Calculated properties

DFT (r2SCAN) gives the (11-20) surface of tantalum titanium oxide TaTi2O6 [#162] (5.0 Å film) an ionization energy of 4.6 eV. WC predicts that the (010) surface of Mg8Au3Bi2 intermetallic [#65] (14.6 Å film) has a work function of 4.1 eV. HISS predicts that the (110) surface of MgHfZrPd [P4mm] (9.2 Å film) has a work function of 3.9 eV. PET-MAD-S 1.6+D3(BJ) (machine-learned potential) predicts that Ta3VS10 [Pm] has a shear modulus (Hill average) of 11.24 GPa, a Young's modulus (Hill average) of 29.43 GPa, a highest zone-centre vibration of the computed cell of 608.0 cm⁻¹ and a Poisson's ratio (Hill average) of 0.309. DFT (PBEsol) predicts that an aluminum-for-silicon substitution in hexagonal tungsten disilicide [#180] (1 in 18) has a substitution energy of -0.2 eV. vdW-DF-cx gives Zr substituting for Pd (site 3 of 3) in vysotskite (PdS) [P42/m] (1 in 16) (remark: doubtful: it includes the strain energy of another functional's geometry) a substitution energy of -2.5 eV. DFT (r2SCAN) predicts that a selenium-for-nitrogen substitution (next to 3 Nb and 3 Ta) in Ta2Nb3CN4 [#187] (1 in 16) has a density of states within about 0.4 eV of the Fermi level of 0.270 states/eV per atom. Experimentally, YbB12 (phase not stated) has a work function of 4.2 eV (compact sample, effective value at 1900 K, thermionic emission). r2SCAN+SOC gives the (001) surface of YbB12 (ytterbium dodecaboride) [#225] (7.5 Å film) a work function of 5.1 eV.